Sc4Rh2InGa [R-3m] | DFT (r2SCAN) | shear modulus 35.0 GPa | Young's modulus 94.9 GPa | Poisson ratio 0.36 | density 6.40 g/cm³ | hydrostatic bulk modulus 111 GPa | universal anisotropy index 0.31
Zr$_4$GaSnC$_2$ [P$\bar{6}$m2] | DFT (r2SCAN) | shear modulus 94.5 GPa | Young's modulus 231 GPa | Poisson ratio 0.22 | density 6.83 g/cm³ | hydrostatic bulk modulus 138 GPa | universal anisotropy index 0.01
Rh$_3$Zn$_2$Ge [P$\bar{3}$m1] | DFT (r2SCAN) | shear modulus 87.0 GPa | Young's modulus 229 GPa | Poisson ratio 0.32 | density 10.6 g/cm³ | hydrostatic bulk modulus 208 GPa | universal anisotropy index 0.09
SrCdBi2 [I4/mmm] | r²SCAN+rVV10 | shear modulus 23.9 GPa | Young's modulus 59.2 GPa | Poisson ratio 0.24 | density 8.29 g/cm³ | hydrostatic bulk modulus 35.2 GPa | universal anisotropy index 0.52; vs measured: density 8.35 g/cm³ (SrZnBi2 type, single crystal, X-ray density, X-ray diffraction)